DFT results

Cu2O(100) with 5.6 bridging OH per nm² (a model of copper's native oxide), reaction Ru(PhEt)(Et-chd) → Ru(PhEt)* + Et-chd (Ru(PhEt)(Et-chd) = (1-ethyl-1,4-cyclohexadiene)(ethylbenzene)ruthenium), 1.43 nm² cell, gas at 10 Pa by transition-state theory on HSE06-D3(BJ)//r2SCAN+rVV10 (remark: r2SCAN+rVV10 missed its lab check on sticking probabilities; a higher saddle may lie on the way; a lower path may exist; crowded by its periodic images; with estimated vibrations) => Arrhenius activation energy of the reaction from the adsorbed state (250 °C) 2.46 eV, log10 of the rate constant of the reaction from the adsorbed state in s⁻¹ (250 °C) -11.5